{"compound": "iron silicide (Fe₅Si)", "space_group": "P4/mmm, no. 123", "method": "r2SCAN", "E_form [eV atom⁻¹]": -0.1}
{"compound": "K2LaCeTe4", "space_group": "P2/m", "method": "r2SCAN+rVV10", "E_form [eV atom⁻¹]": -1.7}
{"compound": "plutonium lead hydride (Pu₃PbH)", "space_group": "Pm3̄m, no. 221", "method": "r2SCAN", "E_form [eV atom⁻¹]": -0.5}
{"compound": "La-Pt-Ga compound La₃Pt₄Ga₂", "space_group": "C2/m, no. 12", "method": "r2SCAN", "E_form [eV atom⁻¹]": -1.1}
{"compound": "Sr₂NdCu₂GaO₇", "space_group": "Ima2, no. 46", "method": "r2SCAN+U", "E_form [eV atom⁻¹]": -2.4}
{"compound": "Cs2MgU2Se6", "space_group": "C2/m", "method": "r2SCAN+rVV10", "E_form [eV atom⁻¹]": -1.6}
{"compound": "Sr-Cu-Bi compound SrCu₄Bi", "space_group": "F4̄3m, no. 216", "method": "r2SCAN", "E_form [eV atom⁻¹]": 0.0}
{"compound": "indium tin fluoride (InSnF₇)", "space_group": "P2₁/c, no. 14", "method": "r2SCAN", "E_form [eV atom⁻¹]": -2.7}
{"compound": "K2GaNp3O12", "space_group": "C2/m", "method": "r2SCAN", "E_form [eV atom⁻¹]": -2.6}
{"compound": "CaCu2In2", "space_group": "C2/m", "method": "r2SCAN", "E_form [eV atom⁻¹]": -0.3}
{"compound": "Ti-Rh-Pd compound Ti₂Rh₉Pd", "space_group": "P4/mmm, no. 123", "method": "r2SCAN", "E_form [eV atom⁻¹]": -0.4}
{"compound": "CuAl₆(PO₄)₄(OH)₈·4H₂O", "space_group": "P1̄, no. 2", "method": "r2SCAN", "E_form [eV atom⁻¹]": -2.1}
{"compound": "Li5Ce5Si4N12", "space_group": "P-4b2", "method": "r2SCAN", "E_form [eV atom⁻¹]": -1.4}
{"compound": "SiP", "space_group": "C2/m, no. 12", "method": "r2SCAN+rVV10", "E_form [eV atom⁻¹]": -0.2, "measured": "SiP (Cmc21): formation enthalpy = -62 kJ/mol, or -0.321 eV/atom (298 K, relative to white phosphorus)"}
{"compound": "silver chromium titanium sulfide (Ag₂CrTi₂S₆)", "space_group": "C2/m, no. 12", "method": "r2SCAN", "E_form [eV atom⁻¹]": -1.1}
{"compound": "LaSi2", "space_group": "P6/mmm", "method": "r2SCAN", "E_form [eV atom⁻¹]": -0.7, "measured": "LaSi2 (I41/amd): formation enthalpy = -44.4 kcal/mol (298 K)"}
{"compound": "barium gadolinium neptunium oxide (Ba₂GdNpO₆)", "space_group": "Fm3̄m, no. 225", "method": "r2SCAN", "E_form [eV atom⁻¹]": -3.4}
{"compound": "Os₂OBr₈", "space_group": "C2/m, no. 12", "method": "r2SCAN+rVV10", "E_form [eV atom⁻¹]": -0.3}
{"compound": "Ba5(PO4)3Br", "space_group": "P63/m", "method": "r2SCAN", "E_form [eV atom⁻¹]": -3.1}
{"compound": "strontium rhodium tin germanide (Sr₂Rh₄Sn₃Ge)", "space_group": "P4̄m2, no. 115", "method": "r2SCAN", "E_form [eV atom⁻¹]": -0.7}
{"compound": "C₁₀H₁₁CoNO₈", "space_group": "P2₁, no. 4", "method": "r2SCAN+rVV10", "E_form [eV atom⁻¹]": -0.6}
{"compound": "titanium copper nitride (Ti₄CuN₂)", "space_group": "Cmcm, no. 63", "method": "r2SCAN", "E_form [eV atom⁻¹]": -1.3}
{"compound": "La₂RhIrP₂O₂", "space_group": "P4̄m2, no. 115", "method": "r2SCAN", "E_form [eV atom⁻¹]": -2.2}
{"compound": "thallium iron palladium sulfide (Tl₂FePd₃S₆)", "space_group": "P3̄m1, no. 164", "method": "r2SCAN", "E_form [eV atom⁻¹]": -0.5}
{"compound": "C17H13FO2", "space_group": "P-1", "method": "r2SCAN+rVV10", "E_form [eV atom⁻¹]": -0.2}
{"compound": "Zr-Rh-Zn compound Zr₆RhZn₅", "space_group": "Immm, no. 71", "method": "r2SCAN", "E_form [eV atom⁻¹]": -0.4}
{"compound": "MgRh2Ga2", "space_group": "P4/mbm", "method": "r2SCAN", "E_form [eV atom⁻¹]": -0.7}
{"compound": "lithium barium cadmium germanide (Li₂BaCd₂Ge₂)", "space_group": "R3̄m, no. 166", "method": "r2SCAN", "E_form [eV atom⁻¹]": -0.5}
{"compound": "Ca-Pd-Ga-Al compound Ca₂Pd₂GaAl", "space_group": "Ibam, no. 72", "method": "r2SCAN", "E_form [eV atom⁻¹]": -0.7}
{"compound": "Sr₃SbCl₃", "space_group": "Pm3̄m, no. 221", "method": "r2SCAN+rVV10", "E_form [eV atom⁻¹]": -2.3}
{"compound": "Fr4TlCl5", "space_group": "I4", "method": "r2SCAN+rVV10", "E_form [eV atom⁻¹]": -2.0}
{"compound": "KOCN", "space_group": "R3m", "method": "r2SCAN", "E_form [eV atom⁻¹]": -1.1}